First-principles data

Sn in Al12Ga36N48 was studied in HSE (32% exact exchange), where its energy referenced to the fully relaxed bulk binaries equals 6 meV per cation.

Within HSE (32% exact exchange), O in Al48N48 is found to have an energy referenced to the fully relaxed bulk binaries of 0 meV per cation.